Computed values

Crystal & Space group & System & Method & Remark & Result \\
\hline
CaMg2H6 & P4/mmm & - & HSE & - & lowest optical phonon at the zone centre (negative if imaginary) 155.8 cm⁻¹ \\
MgTaAu2 & I4/mmm & on the lattice of MgTaIr2 & rev-vdW-DF2 & - & density of states within about 0.2 eV of the Fermi level 0.529 states/eV per atom; mean Fermi velocity 5.132 10⁵ m/s \\
Zn5MgO6 & P-3m1 & - & r²SCAN & - & hole mass (harmonic mean over directions) 1.126 m_e \\
Pt4ScY3Sb4 & P-43m & - & GGA-PBEsol & - & density 9.648 g/cm³; mean distance to the nearest neighbour 2.778 Å; lattice constant a 6.477 Å; mean distance from Y to its 4 nearest neighbours 2.833 Å; mean distance from Sc to its 4 nearest neighbours 2.723 Å \\
Ni2LaBaSb2 & P-3m1 & - & HSE & without LO-TO splitting & highest zone-center phonon 199 cm⁻¹ \\
ordered Cd0.6Hg0.4Se & R3m & +0.5% (10-10) biaxial strain & PBEsol+D3(BJ) & - & volume 28 Å³ per atom \\
ordered W0.75Mo0.25S0.75Se1.25 & P3m1 & P = 1.5 GPa & HSE06+D3(BJ) & without LO-TO splitting & highest zone-center phonon 449 cm⁻¹ \\
VCrNi8 & P4/m & - & DFT-LDA & - & density of states within about 0.4 eV of the Fermi level 1.278 states/eV per atom; energy of mixing from VNi4 and CrNi4 in the I4/m structure -1.213 meV/atom \\